Computed values

Crystal; Functional; Remark; Migration energy [eV]
diffusion of the interstitial O in bulk C54 TiSi2; rev-vdW-DF2; the same calculation in r2SCAN missed its lab check; 0.37